| Formula | Symmetry | Case | Method | Remark | Change in rigid work of separation per S atom relative to the pure crystal [eV] | Ideal cleavage strength (rigid separation, estimated at the opening where the r2SCAN stress peaks) [GPa] | Relative change in maximum cleavage stress with respect to the pristine crystal, estimated at the separation where the r²SCAN traction peaks [%] |
|---|---|---|---|---|---|---|---|
| Cu | Fm-3m | cleavage through a sheet of S on Cu sites in the (111) plane, S areal density 9.04 nm⁻², i.e. 1 per 2 in-plane primitive cells, uncharged cell, interlayer spacing 2.06 Å at the cut | r2SCAN+rVV10 on r2SCAN geometries | not checked against measurements | -1.31 | 10.8 | -55.1 |